Computed values

CaMnRhSi2 in I-4m2, No. 119 / r2SCAN / mean Bader basin volume V_Bader of Ca 12.8 Å^3 / mean Bader basin volume V_Bader of Mn 13.0 Å^3 / mean Bader basin volume V_Bader of Rh 20.9 Å^3 / mean Bader basin volume V_Bader of Si 18.2 Å^3
BGeLiO4 in I-4, No. 82 / r2SCAN / mean Bader basin volume V_Bader of Li 3.1 Å^3 / mean Bader basin volume V_Bader of Ge 7.6 Å^3 / mean Bader basin volume V_Bader of B 1.1 Å^3 / mean Bader basin volume V_Bader of O 14.5 Å^3
MoPt6Rh in C2/m, No. 12 / r2SCAN / mean Bader basin volume V_Bader of Mo 11.9 Å^3 / mean Bader basin volume V_Bader of Rh 13.8 Å^3 / mean Bader basin volume V_Bader of Pt 15.8 Å^3
C9H14Cl2OTi in P21 / r2SCAN+rVV10 / mean Bader basin volume V_Bader of Ti 8.6 Å^3 / mean Bader basin volume V_Bader of H 6.5 Å^3 / mean Bader basin volume V_Bader of C 10.1 Å^3 / mean Bader basin volume V_Bader of O 11.5 Å^3 / mean Bader basin volume V_Bader of Cl 30.6 Å^3
La4ScY15 in P4/mmm, No. 123 / r2SCAN / mean Bader basin volume V_Bader of La 37.5 Å^3 / mean Bader basin volume V_Bader of Y 33.0 Å^3 / mean Bader basin volume V_Bader of Sc 36.8 Å^3
Mg2O8Ti3 in P6_3mc, No. 186 / r2SCAN / mean Bader basin volume V_Bader of Mg 4.9 Å^3 / mean Bader basin volume V_Bader of Ti 6.9 Å^3 / mean Bader basin volume V_Bader of O 13.9 Å^3
CaGa2IrRh in I-4m2, No. 119 / r2SCAN / mean Bader basin volume V_Bader of Ca 13.6 Å^3 / mean Bader basin volume V_Bader of Rh 20.8 Å^3 / mean Bader basin volume V_Bader of Ir 24.2 Å^3 / mean Bader basin volume V_Bader of Ga 16.1 Å^3
F6KNaNb in C2/c, No. 15 / r2SCAN / mean Bader basin volume V_Bader of K 20.9 Å^3 / mean Bader basin volume V_Bader of Na 8.2 Å^3 / mean Bader basin volume V_Bader of Nb 10.6 Å^3 / mean Bader basin volume V_Bader of F 17.9 Å^3
AuPt2Te3 in P-3m1, No. 164 / r2SCAN / mean Bader basin volume V_Bader of Pt 21.0 Å^3 / mean Bader basin volume V_Bader of Au 23.5 Å^3 / mean Bader basin volume V_Bader of Te 25.5 Å^3
Al2NiZr2 in C2/c, No. 15 / r2SCAN / mean Bader basin volume V_Bader of Zr 16.5 Å^3 / mean Bader basin volume V_Bader of Ni 23.1 Å^3 / mean Bader basin volume V_Bader of Al 15.7 Å^3
AgInSe3Zr in P2_1/m, No. 11 / r2SCAN+rVV10 / mean Bader basin volume V_Bader of Ag 18.6 Å^3 / mean Bader basin volume V_Bader of In 27.2 Å^3 / mean Bader basin volume V_Bader of Zr 13.6 Å^3 / mean Bader basin volume V_Bader of Se 29.9 Å^3
F2Ge2Ho3LiO8 in C2/c, No. 15 / r2SCAN / mean Bader basin volume V_Bader of Li 3.5 Å^3 / mean Bader basin volume V_Bader of Ho 12.6 Å^3 / mean Bader basin volume V_Bader of Ge 7.6 Å^3 / mean Bader basin volume V_Bader of O 13.8 Å^3 / mean Bader basin volume V_Bader of F 13.5 Å^3
Y3Mg4Cu2 in C2/m / r2SCAN / mean Bader basin volume V_Bader of Y 21.9 Å^3 / mean Bader basin volume V_Bader of Mg 17.8 Å^3 / mean Bader basin volume V_Bader of Cu 38.4 Å^3
Mg9Si5 in R-3c, No. 167 / r2SCAN / mean Bader basin volume V_Bader of Mg 6.9 Å^3 / mean Bader basin volume V_Bader of Si 41.9 Å^3
Mg3PdY3Zn2 in P-62m, No. 189 / r2SCAN / mean Bader basin volume V_Bader of Y 18.6 Å^3 / mean Bader basin volume V_Bader of Mg 8.9 Å^3 / mean Bader basin volume V_Bader of Pd 44.3 Å^3 / mean Bader basin volume V_Bader of Zn 37.6 Å^3
Y3Mg3Ir2Ag in P-62m / r2SCAN / mean Bader basin volume V_Bader of Y 16.4 Å^3 / mean Bader basin volume V_Bader of Mg 7.5 Å^3 / mean Bader basin volume V_Bader of Ir 39.2 Å^3 / mean Bader basin volume V_Bader of Ag 41.1 Å^3